DFT results

* hydrogen interstitial defect in amorphous In-Ga-Zn oxide of metal composition In:Ga:Zn = 1:4:1, per-site values, averaged: r²SCAN + transition-state theory (remark: a learned potential made the glass; not checked against measurements) log10 of the lowest-barrier hop's rate per second (charge +1, the proton moves to another O, at 100 °C) 5.1, log10 of the lowest-barrier hop's rate per second (charge +1, the proton moves to another O, at 250 °C) 7.4, log10 of the lowest-barrier hop's rate per second (charge +1, the proton moves to another O, at 400 °C) 8.6
* clean (100) surface of TiN, Si atom (in H9NSi3; bonded to 4 H and N, and to N of the surface) of reacted trisilylamine (rearranged), coverage 0.86 × 10¹⁴ cm⁻²: PBEsol ΔSCF on r²SCAN+rVV10 geometries (remark: not checked against measurements; other products may be lower) core-level Si 2p3/2 binding-energy shift (relative to Si bonded to 3 H and N in gaseous SiH3(NSi2H6), after adding the adsorbate-free surface's work function) -2.90 eV
* bare W(110) surface, reaction Mo(cht)(CO)3 → C10H7MoO3* + H* (by C-H scission; Mo(cht)(CO)3 = tricarbonyl(cycloheptatriene)molybdenum) at a full inhibitor layer of trimethoxy(propyl)silane (bound by Si(nPr)(OMe)3 → SiC5H13O2* + CH2O* + ½ H2; 2.0 per nm²), in-plane cell area 1.48 nm², pressure of the gas 10 Pa: transition-state theory on rev-vdW-DF2//r²SCAN+rVV10 (remark: not checked against measurements; an unconfirmed saddle; the inhibitors move aside, over an unknown barrier; with estimated vibrations) log10 of the rate constant of the reaction from the adsorbed state in s⁻¹ (250 °C) -9.2
* Mo (space group No. 229), Ni solute substituting for Mo at the screw dislocation with Burgers vector 1/2⟨111⟩, Burgers vector b = 1/2⟨111⟩, ξ = ⟨111⟩, linear defect density of 1 per 8.1 Å: DFT (PBEsol) (remark: the same calculation in r2SCAN missed its lab check in other metals) binding energy to the dislocation (positive if they attract) 0.90 eV